First-principles data

| Crystal | Case | Method | Remark | XPS chemical shift of N 1s referenced to N bonded to 2 C and one Hf in TEMAHf vapor [eV] |
|---|---|---|---|---|
| dried a-SiO2 with strained, exposed Si atoms and 1.4 free OH groups per nm² | N atom (in C6H16HfN2; bonded to 2 C and Hf) of reacted Hf(NEtMe)4 (split into C6H16HfN2 (on O and Si) and 2 × C3H8N (on Si)), areal coverage of 0.69 per square nanometer | HSE06 ΔSCF on r2SCAN+rVV10 geometries | not checked against measurements; one small patch, and a learned potential made the glass; the surface is metastable, as it has a lower form; other products may be lower | 0.46 |